DFT results

r²SCAN predicts that BiSbWO6 [Cm] (remark: doubtful) has an electron effective mass of 1.19 mₑ.